DFT results

Sc$_4$Co$_3$Zn in No. 123 was studied in r²SCAN, where its net magnetic moment μ equals 0.00 Bohr magnetons per atom.
Cu$_5$Au$_6$In in No. 10 was studied in r²SCAN, where its volume-normalised absorption cross-section of a small spherical particle in water over 400–700 nm equals 28 μm²/μm³ and its volume-normalised absorption cross-section of a small spherical particle in water over 700–1350 nm equals 1.1 μm²/μm³.